First-principles data

Task: estimate the r2SCAN on HSE06 geometries result for the Si–Mg complex (SiHf–MgHf) in m-hafnium(IV) oxide (charge -1, spin 1/2, about C1 symmetry, nucleus: O with 1 Si at 1.72 Å and 1 Hf at 2.20 Å, with the most spin) (remark: this charge is never the stable one; in a test radical the isotropic part was over 25% off the all-electron value).
Answer: Fermi contact hyperfine coupling a_iso of ¹⁷O -93.6 MHz and uniaxial hyperfine constant b of the oxygen-17 nucleus (A∥ = a + 2b) -84.0 MHz